Calculated properties

| Compound | Case | Theory | D(E) averaged from about 0.2 eV below to about 0.2 eV above EF [states/eV per atom] |
|---|---|---|---|
| Ca8Mg2Rh | film, in (001) orientation,, about 13 Å thick (on the ordered crystal's own axes) | DFT (r2SCAN) | 0.936 |